SnPb in P-6m2, no. 187 by GGA-PBEsol => mean atomic volume 37.8 Å³ per atom
GeC in P42/mnm, no. 136 by GGA-PBEsol => mean atomic volume 12.5 Å³ per atom